Ba2Sr9Ca in P4/mmm was studied in r2SCAN, where its field gradient's asymmetry (Ba) equals 0.00.

Within r2SCAN, YPd4Ge12 in Im-3 is found to have a field gradient's asymmetry (Ge) of 0.17, a quadrupole coupling size (Ge) of 21.2 MHz and a highest NQR line (Ge) of 3.53 MHz.

Within r2SCAN+U, LiInNpBr6 in P-31c is found to have a field gradient's asymmetry (Br) of 0.82, a quadrupole coupling size (Br) of 83.5 MHz and a highest NQR line (Br) of 46.2 MHz.

CsLi3Sn4Br12 in Im-3 was studied in r2SCAN+rVV10, where its field gradient's asymmetry (Sn) equals 0.00, its field gradient Vzz (Br) equals 17.1 ×10²¹ V/m², its field gradient's asymmetry (Br) equals 0.77, its quadrupole coupling size (Br) equals 128 MHz and its highest NQR line (Br) equals 69.8 MHz.